{"formula": "amorphous InGaZnO4 with a low mass density of 5.24 g cm⁻³", "case": "Zn atom (neighbours O at 1.86, 1.90 and 2.11 Å; nearest metal Ga at 2.75 Å; 2.11 Å from the defect) at an O vacancy (charge +1; the missing O was bonded to 2 Ga and 1 Zn; nearest metals Ga at 1.8 Å, Ga at 1.8 Å, Zn at 2.1 Å, Zn at 2.9 Å and Zn at 3.6 Å)", "xc": "LAK on r²SCAN geometries", "remark": "a learned potential made the glass; the structure isn't a minimum in HSE06; this form is never the stable one in HSE06", "s-orbital spin population in the atom's PAW sphere [electrons]": 0.003, "α minus β p-electron population in the atom's PAW sphere [electrons]": 0.024, "on-site d spin population (PAW sphere) [electrons]": 0.025}